First-principles data

According to r²SCAN on HSE06 geometries, a defect pair of a substitutional N atom and a substitutional As atom (NC–AsC) in diamond (carbon) (charge +1, spin 1/2, about Cs symmetry, nucleus: C with 3 C at 1.48 to 1.49 Å, with the most spin) (remark: in a test radical the isotropic part was over 25% off the all-electron value) has an A_iso(¹³C) of 211 MHz and a dipolar ¹³C hyperfine coupling constant T (A∥ = a_iso + 2T) of 74.5 MHz.
According to HSE06, a defect pair of a N interstitial defect and a Cl dopant on a C site (N(i)–Cl(C)) in 4H-silicon carbide (space group #186) (4H polytype, charge -1, spin 1/2, on the hexagonal site of C, about Cs symmetry, nucleus: C with 4 Si at 1.85 to 1.89 Å, 4.27 Å from the atom with the most spin, mean of 2 alike) has an A_iso(¹³C) of 14.1 MHz, a dipolar ¹³C hyperfine coupling constant T (A∥ = a_iso + 2T) of 0.83 MHz, a spin density integrated over the atom's Voronoi cell of 0.010 electrons, a Ns↑ − Ns↓ in the atom's PAW sphere of 0.002 electrons and a net p-electron spin within the atom's projector augmented-wave sphere of 0.004 electrons.